Calculated properties

At the PBEsol ΔSCF on r2SCAN+rVV10 geometries level, an N atom (in C11H24N3Zr; bonded to H, 2 C and Zr; donating an H bond to O) of reacted ZrCp(NMe2)3 (turned into C11H24N3Zr (with H from the slab, on O)) on (101) face of alpha-cristobalite SiO<sub>2</sub> carrying 4.9 hydroxyls per square nanometre as single silanols (coverage 0.61 per nm²) (remark: its lab check passed, but had no case like this; other products may be lower) shows a N 1s BE (vs. E<sub>vac</sub> of the adsorbate-free surface, one-point calibration to experiment) of 405.39 eV.

According to HSE06 ΔSCF on r2SCAN+rVV10 geometries, an N atom (bonded to H and 2 C, and to Si of the surface; donating an H bond to N) of intact adsorbed HNMe2 on amorphous Si<sub>3</sub>N<sub>4</sub> (NH<sub>2</sub>: 4.3 nm⁻², NH: 4.3 nm⁻²) (coverage 0.86 per nm²) (remark: its lab check passed, but had no case like this; one small patch, and a learned potential made the glass; the surface is metastable, as it has a lower form) has a N 1s BE (vs. E<sub>vac</sub> of the adsorbate-free surface, one-point calibration to experiment) of 404.13 eV and a nitrogen 1s core-electron binding energy shift (ΔCEBE) from the same level in the substrate of 3.05 eV.